First-principles data

When InAl4P4As (R3m) is calculated with GFN1-xTB (tight binding), the shear modulus (Hill average) is 31.24 GPa, the Young's modulus (Hill average) is 81.33 GPa, the elastic constant C11 is 114.8 GPa, the elastic constant C12 is 48.19 GPa, the elastic constant C13 is 40.51 GPa and the elastic constant C33 is 127.4 GPa.
When B2Al4P3As3 (P3m1) is calculated with PET-OMAD-S (machine-learned potential), the shear modulus (Hill average) is 42.81 GPa, the Young's modulus (Hill average) is 110.0 GPa, the elastic constant C11 is 130.2 GPa, the elastic constant C12 is 55.52 GPa, the elastic constant C13 is 49.05 GPa and the elastic constant C33 is 215.5 GPa.
When AgTaNb2W4 (C2/m) is calculated with PET-OMat-S (machine-learned potential), the shear modulus (Hill average) is 72.54 GPa, the Young's modulus (Hill average) is 196.2 GPa, the Poisson's ratio (Hill average) is 0.352, the longitudinal speed of sound in a polycrystal is 4.645 km/s, the transverse speed of sound in a polycrystal is 2.217 km/s and the elastic Debye temperature is 288.6 K.
When RuZn2Ga (P63/mmc) is calculated with PET-OMat-S (machine-learned potential), the shear modulus (Hill average) is 33.12 GPa, the Young's modulus (Hill average) is 90.24 GPa, the elastic constant C11 is 181.3 GPa, the elastic constant C12 is 117.0 GPa, the elastic constant C13 is 72.76 GPa and the elastic constant C33 is 130.1 GPa.